Simulation summary

SnO, In substituting for Sn in a sheet, 25% In by revPBE+D3(BJ) -> work function 4.28 eV
Ga4C3(11-20) slab (R-3m), film 6.7 angstroms in thickness by DFT (PBEsol) -> electron affinity 3.43 eV
Cu (Fm-3m), (110) surface, 5.1 Å film by PBEsol+D3(BJ) (remark: doubtful: it includes the strain energy of another functional's geometry) -> surface energy 2.82 J/m² [lab value: Cu (Fm-3m): mean surface energy 1.65 J/m² (solid-vapour)]
cubic indium arsenide (F-43m), As-site N, 1/16 substitution by PET-OMat-S+D3(BJ) (machine-learned potential) -> substitution energy 1.00 eV
quartz-type germanium dioxide(0001) slab, film 9.5 angstroms in thickness by r2SCAN meta-GGA -> electron affinity 4.42 eV
GeSe, C substituting for Ge in a sheet, under +0.75% of biaxial strain in its plane, 1 in 16 by DFT (PBE) -> electron affinity 4.28 eV
CsCl-type CsI (Pm-3m), (110) surface, 6.6 Å film by DFT (PBE) -> ionization potential 5.02 eV [lab value: CsI (Pm-3m): ionisation energy 6.45 eV (photoelectric threshold)]
Li3Cl2I(1 0 0) slab (I4/mmm), film 11.6 angstroms in thickness by HSEsol -> electron affinity 1.67 eV